formula; case; method; remark; ΔE_rxn for the ligand-uptake step [eV]
fluorinated monoclinic ZrO2(-111), with 18.0 F per nm²; "reaction Zr(CH3)3* + F* + CH4(g) → Zr(CH3)4* + HF(g) at a top Zr atom (originally bonded to 6 F; already out on the surface, 6.4 Å from its lattice site), in a rebuilt form of the surface, 1.33 nm² cell"; r2SCAN+rVV10; "not checked against measurements; the surface has many rebuilt forms, and lower ones may exist; the surface is metastable, as it has a lower form"; 3.27
surface-fluorinated α-Al2O3(0001), 15.3 F nm⁻²; reaction Al* + F* + CH3SH(g) → Al(SCH3)* + HF(g) at a top Al atom (originally bonded to 3 O and 3 F), 1.37 nm² slab cell; HSE06-D3(BJ)//r2SCAN+rVV10; not checked against measurements; 1.36